(10-10) Zn3Ni2IrZr3 surface [No. 189], 18.3 Å thin film | DFT-LDA (remark: doubtful: it includes the strain energy of another functional's geometry) | surface energy: 2.52 J/m2
Ga4NP2As [Pmm2], neutral As vacancy, 32-atom cell, from the pure elements | mBEEF (remark: doubtful: it includes the strain energy of another functional's geometry) | defect formation energy: 2.47 eV